CaMnOSe (Pca21, #29) / DFT-r2SCAN / nearest neighbours (Mn–O) 1.97 Å / nearest neighbours (Ca–O) 2.29 Å / nearest neighbours (Mn–Se) 2.62 Å
Y3IrAu2 (P4/mmm, #123) / DFT-r2SCAN / mean Bader basin volume (Y) 14.9 Å³ / mean Bader basin volume (Ir) 28.4 Å³ / mean Bader basin volume (Au) 29.4 Å³
MgRu2Sn (Fm-3m, #225), 99Ru Mössbauer effect / DFT-r2SCAN / isomer shift against Ru metal (Ru) -0.65 mm/s / quadrupole coupling (Ru) 0.00 mm/s
La5Nb2O12 (C2/m, #12) / DFT-r2SCAN / bulk modulus 141 GPa
V2IrPd (P4/mmm, #123) / DFT-r2SCAN / unscreened plasma energy of free electrons 4.47 eV / least unscreened plasma energy over polarisations 3.89 eV / lowest plasmon 11.65 eV / plasmonic quality −ε1/ε2 at 633 nm 0.16 / sunlight absorbed by an opaque piece 37 % / daylight through a 10 nm film 15 %
Cd2(HF2)(PF6)F2 (P-1, #2) / r2SCAN shifted to the HSE06 gap / refractive index at long wavelengths 1.50 / electronic permittivity 2.24 / refractive index at 589 nm 1.50 / birefringence at long wavelengths 0.036 / birefringence at 589 nm 0.038 / Abbe number 89
dolomite (calcium magnesium carbonate) / r2SCAN with spin–orbit coupling / valence spin splitting 0.00 meV / valence spin splitting coefficient α 0.00 eV Å / conduction spin splitting 0.00 meV / conduction spin splitting coefficient α 0.00 eV Å
SrNiAu11 (C2/m, #12) / DFT-r2SCAN / states at Fermi level with spin-orbit coupling 0.32 per eV per atom
Nb3Au (Cmmm) / DFT-r2SCAN / mean Bader charge (Nb) 0.27 e / mean Bader charge (Au) -0.82 e
HfTiNi2Cu2Ga2 (P-4m2, #115) / DFT-r2SCAN / mean Bader charge (Hf) 1.54 e / mean Bader charge (Ti) 1.37 e / mean Bader charge (Ni) -0.83 e / mean Bader charge (Cu) -0.51 e / mean Bader charge (Ga) -0.12 e
BaSrRhIn (R3m, #160) / r2SCAN+rVV10 / mean Bader basin volume (Ba) 43.8 Å³ / mean Bader basin volume (Sr) 41.1 Å³ / mean Bader basin volume (Rh) 35.5 Å³ / mean Bader basin volume (In) 32.0 Å³
Na2HoTmSe4 (P2/m, #10) / r2SCAN+rVV10 shifted to the HSE06 gap / refractive index at long wavelengths 2.36 / electronic permittivity 5.59 / refractive index at 589 nm 2.51 / birefringence at long wavelengths 0.131 / birefringence at 589 nm 0.177 / onset of direct absorption at 1 per μm 3.65 eV
CrNi4Cu (P4/mmm, #123) / DFT-r2SCAN / colour CIELAB (L*) 83 / colour CIELAB (a*) 2 / colour CIELAB (b*) 0.00 / colour CIELAB (C*) 2
Ga6(BO3)5F3 (P63/m) / r2SCAN with spin–orbit coupling / valence spin splitting 0.00 meV / valence spin splitting coefficient α 0.00 eV Å / conduction spin splitting 0.00 meV / conduction spin splitting coefficient α 0.00 eV Å
Ca2Rh3PdAs4 (P-4m2, #115) / DFT-r2SCAN / absorption of a small sphere in water (400 to 700 nm) 28 μm²/μm³ / absorption of a small sphere in water (700 to 1350 nm) 6.4 μm²/μm³
Ba2Mg3AgSn4 (P-4m2, #115) / DFT-r2SCAN / permittivity at 633 nm (ε1) 6.9 / permittivity at 633 nm (ε2) 14
Hf6In2Al (P-62m, #189) / DFT-r2SCAN / electrons per atom (filled shells, Hf 5d) 3.0 / band centre from the Fermi level (filled shells, Hf 5d) -1.51 eV / electrons per atom (filled shells, In 5s) 1.1 / band centre from the Fermi level (filled shells, In 5s) -6.13 eV / electrons per atom (filled shells, In 5p) 2.4 / band centre from the Fermi level (filled shells, In 5p) -2.51 eV
Y2BiAs (R-3m, #166) / r2SCAN+rVV10 / elastic constant (C11) 125 GPa / elastic constant (C12) 35.9 GPa / elastic constant (C13) 50.6 GPa / elastic constant (C33) 116 GPa / elastic constant (C44) 60.7 GPa / elastic constant (C14) 18.5 GPa
K3Pu2HfSe6 (C2/m, #12) / DFT-HSE06 / computed band gap 0.00 eV
YSbSe3 (R-3, #148) / r2SCAN+rVV10 / hole mass (in the ab plane) 0.96 m_e / hole mass (along c) 0.43 m_e
Ba4ZrV3O12 (C2) / r2SCAN+U / computed least direct gap 1.02 eV
LaCu3Al2 (Cmcm) / DFT-r2SCAN / computed band gap 0.00 eV
Mg2NiO3 (Immm, #71) / DFT-HSE06 / computed least direct gap 5.33 eV
Pt3InB (R-3m, #166) / DFT-r2SCAN / computed band gap 0.00 eV